Calculated properties

Calculations on ScRuGe [P-62m] (r2SCAN structure) with HSE yield a product ρλ of resistivity and mean free path (constant mean free path, along a) of 594 ×10⁻¹⁶ Ω m², a product ρλ of resistivity and mean free path (constant mean free path, along c) of 12.2 ×10⁻¹⁶ Ω m² and a product ρλ of resistivity and mean free path (constant mean free path, from the conductivity's mean over directions) of 35.3 ×10⁻¹⁶ Ω m².